DFT results

At the RPBE//rev-vdW-DF2 level, an adlayer of N(CH3)2 on Mo(110) (1.12 nm² cell) shows an average formation energy ΔE_form per adsorbed species at 0.9 adsorbates/nm², with gaseous CH4, NH3 and H2 as references of 1.81 eV, an average formation energy ΔE_form per adsorbed species at 1.8 adsorbates/nm², with gaseous CH4, NH3 and H2 as references of 1.83 eV, an average formation energy ΔE_form per adsorbed species at 2.7 adsorbates/nm², with gaseous CH4, NH3 and H2 as references of 1.89 eV, an average formation energy ΔE_form per adsorbed species at 3.6 adsorbates/nm², with gaseous CH4, NH3 and H2 as references of 1.91 eV, an average formation energy ΔE_form per adsorbed species at 4.5 adsorbates/nm², with gaseous CH4, NH3 and H2 as references of 2.23 eV and an average formation energy ΔE_form per adsorbed species at 5.3 adsorbates/nm², with gaseous CH4, NH3 and H2 as references of 2.46 eV.